DFT results

Calculations on ZnSc3AsTe4 (P1, #1) with PET-OMAD-S (machine-learned potential) yield a shear modulus (Hill average) of 5.82 GPa, a Young's modulus (Hill average) of 16.17 GPa, a Poisson's ratio (Hill average) of 0.389, a longitudinal speed of sound in a polycrystal of 2.660 km/s, a transverse speed of sound in a polycrystal of 1.134 km/s and an elastic Debye temperature of 120.2 K.

With hybrid DFT (HSE06), we obtain for ordered TiFeRhIn0.5Al0.5 (P-4m2, #115) a shear modulus (Hill average) of 133.0 GPa, a Young's modulus (Hill average) of 327.7 GPa, an elastic constant C11 of 384.5 GPa, an elastic constant C12 of 96.42 GPa, an elastic constant C13 of 129.1 GPa and an elastic constant C33 of 356.4 GPa.

Calculations on CuSn2As3 (Cc) with PET-OMAD-S (machine-learned potential) yield a shear modulus (Hill average) of 23.48 GPa, a Young's modulus (Hill average) of 62.27 GPa, a Poisson's ratio (Hill average) of 0.326, a longitudinal speed of sound in a polycrystal of 3.973 km/s, a transverse speed of sound in a polycrystal of 2.019 km/s and an elastic Debye temperature of 229.6 K.

Calculations on ordered BaAuAs0.5Sb0.5 (P-6m2, #187) with MACE-MPA-0 (machine-learned potential) yield a shear modulus (Hill average) of 28.32 GPa, a Young's modulus (Hill average) of 71.06 GPa, a Poisson's ratio (Hill average) of 0.255, a longitudinal speed of sound in a polycrystal of 3.278 km/s, a transverse speed of sound in a polycrystal of 1.880 km/s and an elastic Debye temperature of 200.3 K.